* β-Si3N4 (P63/m), P on Si's site next to a vacancy of Si, charge -3: r2SCAN (remark: such values missed their lab check) initial-state N 1s core-level binding energy shift relative to the pristine crystal for an atom 1.1 Å from the defect center -2.61 eV, initial-state N 1s core-level binding energy shift relative to the pristine crystal for an atom 1.8 Å from the defect center -1.00 eV, initial-state N 1s core-level shift (CLS) in binding energy vs. pristine bulk, mean over 2 atoms 2.1 Å from the defect centre -0.71 eV, initial-state Si 2p core-level binding energy shift relative to the pristine crystal for an atom 2.7 Å from the defect center -1.61 eV, initial-state N 1s core-level binding energy shift relative to the pristine crystal for an atom 3.0 Å from the defect center -3.52 eV, initial-state Si 2p core-level shift (CLS) in binding energy vs. pristine bulk, mean over 2 atoms 3.0 Å from the defect centre -0.99 eV